First-principles data

Calculations on [Mo(OH)$_{4}$(H$_{2}$O)$_{2}$](aq) + C$_{2}$H$_{2}$O$_{4}$ ⇌ [Mo(C$_{2}$O$_{4}$)(OH)$_{2}$(H$_{2}$O)$_{2}$](aq) + 2 H$_{2}$O (ligand, in any protonation state: oxalate) with PBE0-D3(BJ)/SMD//B3LYP-D4 with no outer waters (remark: not checked against measurements, and ωB97M-V/SMD's mean absolute error on binding constants is 9.3 log units) yield a decimal logarithm of the equilibrium constant K at 25 °C of 15.0.

With PBEsol on HSE06 geometries, we obtain for a nitrogen–titanium defect pair (N$_{\mathrm{O}}$–Ti$_{\mathrm{In}}$) in c-In$_{2}$O$_{3}$ (charge +1, spin 1/2, on the In site with 6 O at a mean 2.19 Å, about C1 symmetry, nucleus: N with 1 Ti at 2.02 Å and 3 In at 2.21 to 2.50 Å, part of the defect and with the most spin) (remark: this charge is never the stable one) an a$_{iso}$(¹⁴N) of 18.1 MHz, a ¹⁴N anisotropic hyperfine constant b (A∥ = a + 2b) of 30.7 MHz, an e²Qq/h (¹⁴N) of 4.23 MHz and a Voronoi spin population of the atom of 0.705 electrons.

Calculations on palladium diffusing by the vacancy mechanism in NbN (P$\bar{6}$m2) (replacing nitrogen, with a nitrogen-site vacancy as its partner) with r²SCAN (remark: this method missed its lab check; an upper bound) yield an E$_{a}$ for diffusion at constant c$_{v}$ of 2.72 eV.

Calculations on the reaction Mo(Cp)* → Mo* + (Cp)* on Mo/Si-terminated tetragonal MoSi2(110) with rev-vdW-DF2 (remark: this method puts whole depositions too far uphill) yield a reaction energy with each species adsorbed separately of 1.72 eV.

With harmonic transition-state theory on rev-vdW-DF2, we obtain for the reaction CN* → C* + N* on Al-terminated D023-ZrAl3(110) (remark: this method missed its lab check on barriers) a base-10 logarithm of the forward reaction rate constant in s⁻¹ at 200 °C of 0.2, a base-10 logarithm of the forward reaction rate constant in s⁻¹ at 300 °C of 2.3, a base-10 logarithm of the forward reaction rate constant in s⁻¹ at 400 °C of 3.8 and a log10 k$_{b}$ (s⁻¹ per site, unit coverages) at 300 °C of -2.2.

Calculations on the reaction Si-OH + H2S → Si-SH + H2O of one molecule with one Si-OH bond in amorphous SiO$_{2}$ with one OH group per six Si atoms (Si$_{36}$O$_{75}$H$_{6}$ model) (attack at Si with 4 O nearest neighbors, breaking a typical 1.61 Å bond to O, which has 1 H and 1 Si as neighbors and a bond angle of 120°) with r²SCAN+rVV10 (remark: not checked against measurements; the glass is a bond-switching model) yield a pre-reactive complex energy relative to the separated reactants (free molecule and empty glass) of -0.50 eV.

Calculations on the recoil ejection of Cl from the surface of 1L MoS$_{2}$ + 2.9 Cl nm⁻² (outward normal impulse on an outermost chlorine atom bound to 1 surface molybdenum atom, recoil energy 3.439 eV, one trajectory in a 1.40 nm² simulation cell at 0 K) with r²SCAN molecular dynamics yield a net upward shift of the chlorine atom 14 fs into the trajectory of 0.57 Å, a net upward shift of the chlorine atom 27.08 fs into the trajectory of 1.01 Å, a net upward shift of the chlorine atom 47.06 fs into the trajectory of 1.53 Å and a net upward shift of the chlorine atom 71.87 fs into the trajectory of 2.02 Å.

Calculations on a Ga atom (bonded to 4 O; 3.65 Å from the defect) at an O vacancy holding one H (charge +1; as H on metal; the missing O was bonded to 2 Ga and 1 Zn; nearest metals Ga at 1.8 Å, Zn at 2.0 Å, Ga at 3.1 Å, Ga at 3.5 Å and Zn at 3.6 Å) in amorphous ternary oxide containing gallium and zinc in a mole ratio of 1 to 1 with HSE06 on r²SCAN geometries (remark: such values missed their lab check; a learned potential made the glass) yield a nuclear quadrupole coupling constant C_Q of ⁷¹Ga of -9.8 MHz.